compound, symmetry, method, result
Zr2Ru3Si, R-3m, DFT (r2SCAN), formation enthalpy -0.6 eV/atom
TiV3C2As2, "P3m1, #156", "phonons alone in PBEsol, at 300 K", electron MFP at 300 K 8.6 nm